Computed values

With r2SCAN+rVV10, we obtain for the band of the bend of NH bonded to two Si (the higher in wavenumber of 2 such; 2 modes per cell) at the reacting site after the step N-H* + SiMe2(NMe2)2 → N-SiMe(NMe2)2* + CH4 on (0001) surface of β-Si3N4 bearing 6.0 NH2 and 6.0 NH per square nanometer (1.5 nm² cell) (remark: the product may have lower forms) a portion of the band attributable to the stated motion of 73 %.
Calculations on the reaction 1/2 Cl2(g) → Cl(surface) on bare Cu(111) following chlorine adsorption, 6.1 × 10¹⁴ cm⁻² Cl added (0.66 nm² cell) with RPBE//r2SCAN+rVV10 (remark: r2SCAN+rVV10 missed its lab check) yield a mean reaction energy between zero coverage and this coverage of -1.49 eV and a mean energy of reaction for raising the coverage from 4.6 per nm² to this value of -1.50 eV.
With r2SCAN+rVV10//rev-vdW-DF2, we obtain for NH2NH adsorbed on Ru(10-15) (remark: the same calculation in rev-vdW-DF2 missed its lab check) an E_f (vs. NH3(g), H2(g)) of -0.06 eV.
Calculations on a C atom (in C8H11O2Si; bonded to 3 H and O; one of 2 alike) of reacted SiPh(OMe)3 (split into C8H11O2Si (on O) and CH3O (on Si)) on dried amorphous SiO2 surface with strained, exposed Si and a free OH density of 1.4 nm⁻² (coverage 0.69 per nm²) with r2SCAN ΔSCF on r2SCAN+rVV10 geometries (remark: not checked against measurements; one small patch, and a learned potential made the glass; the surface is metastable, as it has a lower form; other products may be lower) yield a core-level C 1s binding-energy shift (relative to C bonded to 3 H and O in gaseous SiPh(OMe)3) of -0.86 eV, an initial-state part of the C 1s shift (relative to C bonded to 3 H and O in gaseous SiPh(OMe)3) of -0.31 eV and a final-state (screening) part of the C 1s shift (relative to C bonded to 3 H and O in gaseous SiPh(OMe)3) of -0.55 eV.
Calculations on C_Se in free-standing monolayer 1T-ZrSe2 with rev-vdW-DF2 (remark: depends on the cell's size; one charge is never the lowest in HSE06 (negative U); such values missed their lab check) yield a (0/-) charge transition level above the VBM of 0.16 eV, a (0/-) charge transition level below the CBM of 0.30 eV and an absolute (0/-1) transition level (vacuum level = 0) of -5.60 eV.
Calculations on the pre-reaction adduct for gas-phase formation of Si(CH3)3(OSiH2OSiH2OH) and CH3OH from Si(CH3)3(OCH3) and HOSiH2OSiH2OH (singlet; second reactant: a molecular model of a pair of neighbouring silanols; surface modeled: silica) with PW6B95-D3(BJ)//ωB97X-D3(BJ) (remark: not checked against measurements) yield an enthalpy at 298 K with respect to the infinitely separated reactants of -44.9 kJ/mol.
With transition-state theory on rev-vdW-DF2//r2SCAN+rVV10, we obtain for bis(cyclopentadienyl)ruthenium adsorbed on TiN(111) with a full monolayer of O at the next-layer N lattice sites and 1/3 ML H bonded to O (0.93 nm² cell) (remark: not checked against measurements) a molecular desorption activation energy from the local Arrhenius slope at 250 °C of 0.70 eV, a log10 k_des (k_des in s⁻¹) for desorption of the intact molecule at 150 °C of 8.2, a log10 k_des (k_des in s⁻¹) for desorption of the intact molecule at 250 °C of 9.8, a log10 k_des (k_des in s⁻¹) for desorption of the intact molecule at 350 °C of 10.9 and a log10 k_des (k_des in s⁻¹) for desorption of the intact molecule at 450 °C of 11.7.
With ωB97M-V//ωB97X-D3(BJ), we obtain for gaseous As(CF3)⁺ (rearranged, cation of: (trifluoromethyl)arsenic) a ground state multiplicity M of 2.
Calculations on the reaction SiHCl3(g) → SiHCl2* + Cl* (dissociative adsorption) at the two atoms of one dimer (bare Ge and bare Ge) on 2×1-reconstructed Si(001), otherwise H-terminated (2.36 nm² cell) with r2SCAN+rVV10 yield a transition-state interatomic distance of the Si–Ge bond made in the reaction of 2.85 Å, a transition-state interatomic distance of the Cl–Ge bond made in the reaction of 2.52 Å, a transition-state interatomic distance of the Si–Cl bond broken in the reaction of 2.18 Å and a lower bound on the imaginary frequency of the transition state of 66 cm-1.
With r2SCAN, we obtain for an O atom (bonded to 3 In and 1 Zn; 1.74 Å from the defect) at interstitial H (charge -1; as a hydroxyl; nearest metals In at 2.6 Å, In at 2.6 Å, Zn at 2.7 Å, In at 2.7 Å and In at 2.9 Å) in a-InZnO (In:Zn = 1:1) (remark: such values missed their lab check; a learned potential made the glass; it may ionize in a larger cell; metals trap two of the electrons, and in HSE06 such forms are almost never as stable as charge +1; the sign means little, as η is near 1) a ¹⁷O QCC (C_Q) of 2.61 MHz and an asymmetry parameter η of the electric field gradient tensor of 0.93.
With LDA, we obtain for wurtzite AlN with Lu on 8.33% of the cation sites ((0001) film at -3% biaxial strain, one quasi-random Al44Lu4N48 cell, single domain) (remark: the same calculation in r2SCAN+rVV10 missed its lab check) an effective piezoelectric coefficient d33,f of a clamped film along the film normal of 2.94 pm/V.
Calculations on a N(O) center in β-Ga2O3 (on the O site with 3 Ga neighbours at a mean 1.91 Å, net spin 1 μB at charge +2 and 0 μB at charge +1, in a metastable form at charge +1) with r2SCAN (remark: such values missed their lab check) yield an effective phonon frequency ħΩ for charge state +2 in the +2/+1 configuration coordinate diagram of 28 meV, a Franck–Condon energy E_FC in final charge state +1, from the ground-state geometry of initial charge state +2 of 1.53 eV, a S_HR in charge state +1, from the geometry of charge state +2 of 49 and an effective phonon frequency ħΩ for charge state +1 in the +2/+1 configuration coordinate diagram of 27 meV.